DFT results

Nb₃Cu₄ (space group I4/mmm) | SCAN | density of states within about 0.2 eV of the Fermi level: 0.632 states/eV per atom